Simulation summary

DFT-r2SCAN run on zinc aluminum tin antimonide (ZnAl2SnSb4) (P-42m) finished: volumetric mass density = 4.94 g/cc, ΔE vs. competing phases = 5 meV/atom, cohesive energy of the solid = 2.93 eV per atom
DFT-PBEsol run on Be6Si5O12 (I-43m) finished: volumetric mass density = 2.82 g/cc, ΔE vs. competing phases = 45 meV/atom
DFT-r2SCAN run on Fe3GePo2 (P63/mmc) finished: volumetric mass density = 8.63 g/cc, ΔE vs. competing phases = 81 meV/atom, cohesive energy of the solid = 3.68 eV per atom, N(EF) = 0.43 per eV per atom
DFT-r2SCAN run on Zr2TiN (Immm) finished: volumetric mass density = 5.99 g/cc, ΔE vs. competing phases = 31 meV/atom, cohesive energy of the solid = 6.25 eV per atom, N(EF) = 0.60 per eV per atom
r2SCAN+rVV10 run on indium niobium sulfide (In2NbS2) (R3m) finished: volumetric mass density = 5.88 g/cc, ΔE vs. competing phases = -3 meV/atom, cohesive energy of the solid = 4.50 eV per atom, N(EF) = 0.25 per eV per atom
DFT-r2SCAN run on intermetallic Na3PtIn (P-6m2) finished: volumetric mass density = 4.97 g/cc, ΔE vs. competing phases = 73 meV/atom, cohesive energy of the solid = 2.50 eV per atom, N(EF) = 0.35 per eV per atom
DFT-r2SCAN run on wurtzite beryllium oxide (P63mc) finished: volumetric mass density = 3.02 g/cc, ΔE vs. competing phases = -2959 meV/atom, cohesive energy of the solid = 6.28 eV per atom; vs experimental value: density 3.01 g/cm³ (wurtzite, X-ray density), cohesive energy 6.07 eV per atom (atomization enthalpy at 298 K, from measured heats, thermochemical cycle)
r2SCAN+rVV10 run on orthorhombic perovskite cesium lead chloride finished: volumetric mass density = 4.29 g/cc, ΔE vs. competing phases = 10 meV/atom, cohesive energy of the solid = 3.39 eV per atom; vs experimental value: density 4.24 g/cm³ (orthorhombic, 298 K)